Calculated properties

When Ni6IrAl6Si2 in R-3m is calculated with r²SCAN, the G is 54 GPa and the Young's modulus of elasticity is 148 GPa.
When KCuZrSe3 in Cmcm is calculated with PBEsol, the enthalpy of formation is -1.14 eV per atom.
When SnPO4 in P21/c is calculated with r²SCAN, the compression modulus is 53 GPa.
We ran r²SCAN+D4 on TiV2Te3 in P6322 and found that its enthalpy of formation is -0.67 eV per atom.